Computed values

Cl6 Cs2 H1 Tl1 (I4mm, #107)
functional: r2SCAN+rVV10
theoretical smallest direct gap: 2.63 eV
theoretical band gap including spin-orbit coupling: 2.46 eV

Pd2 Sn3 Sr1 (C2/m, #12)
functional: r2SCAN
mean Bader effective charge Q_B of Sr: 1.42 e
mean Bader effective charge Q_B of Pd: -0.85 e
mean Bader effective charge Q_B of Sn: 0.10 e